Simulation summary

With r²SCAN+rVV10, we obtain for a free-standing (101) film of 6 cation layers cut from tetragonal (P42/nmc) Hf0.5Zr0.5O2 (indexed on a 3.6 × 3.6 × 5.2 Å cell, Hf and Zr in alternate planes, bare, doped with 2 In for Hf and 1 O vacancy per 45 Å² cell, dopants in the outermost cation layer) (remark: not checked against measurements; includes the doped film's leaving its phase) an effective coordination number averaged over In sites of 4.75, an average length of the bonds formed by indium of 2.162 angstrom, a mean Bader charge q_B of indium of 1.94 e, an In–In NN distance of 3.49 angstrom, a smallest separation between indium and a vacant oxygen site of 2.41 angstrom and an average change in bond vectors far from the dopants of 0.48 angstrom.